Calculated properties

Formula	System	Method	Remark	²⁹Si isotropic hf coupling (Axx + Ayy + Azz)/3 [MHz]	b(²⁹Si) (A∥ = a + 2b) [MHz]
Si (silicon)	Ga_{Si}–Sn_{Si}, charge 0, spin 1/2, about C3v symmetry, nucleus: Si with 3 Si at 2.34 to 2.35 Å and 1 Sn at 2.53 Å, 2.53 Å from the atom with the most spin, mean of 3 alike	PBEsol on HSE06 geometries	probably depends on the cell's size; the isotropic part lacks core polarization	0.06	-2.79